## Zn$_{11}$CoSr (space group C2/m)
DFT (r2SCAN) results
Co–Zn nearest-neighbor distance: 2.49 Å
Zn–Zn nearest-neighbor distance: 2.49 Å
Sr–Zn nearest-neighbor distance: 3.20 Å

## C12H16OSe2 (space group P-1)
r2SCAN+rVV10 shifted to the HSE06 gap results
E$_{onset}$ (direct absorption, α = 1/μm): 4.19 eV
calculated offset of the absorption onset above the band gap: 0.32 eV
E$_{onset}$ (direct absorption, α = 10/μm): 4.79 eV
direct optical absorption coefficient α at λ = 589 nm: 0.00 per μm
maximum theoretical PV efficiency for a 0.5-micrometer-thick absorber (direct absorption only): 0.0 %

## Zn$_3$Ag$_4$Zr$_2$ (space group Fmmm)
DFT (r2SCAN) results
bandwidth of hyperbolic dispersion: 0.00 eV
mean imaginary dielectric constant ε₂ due to interband transitions at wavelengths of 800 to 2500 nm: 46

## PtNiPuU (space group F-43m)
DFT (r2SCAN) results
interband imaginary permittivity ε″ at 3 eV: 22
interband imaginary permittivity ε″ at 5 eV: 14

## RhRuF6 (space group P312)
hybrid DFT (HSE06) results
magnitude of the largest Ru magnetic moment within atomic spheres: 0.66 Bohr magnetons

## C$_{30}$H$_{20}$Co$_2$N$_6$O$_8$ (space group P-1)
r2SCAN+rVV10 results
modulus of rigidity (G): 8.6 GPa
tensile modulus: 22.3 GPa
Poisson's ratio ν: 0.29
calculated density: 1.85 g cm⁻³
bulk modulus of elasticity: 15.7 GPa
universal anisotropic index: 4.6

## InKS$_2$ (space group C2/c)
r2SCAN+rVV10 results
modulus of rigidity (G): 8.6 GPa
tensile modulus: 23.4 GPa
Poisson's ratio ν: 0.37
calculated density: 3.27 g cm⁻³
bulk modulus of elasticity: 28.3 GPa
universal anisotropic index: 5.2

## NbCs$_2$Cl$_6$ (space group I4/mmm)
r2SCAN+rVV10 results
formation energy per atom: -2.06 eV/atom
experiment: NbCs2Cl6 (Fm-3m): formation enthalpy -1663 kJ/mol, or -1.915 eV/atom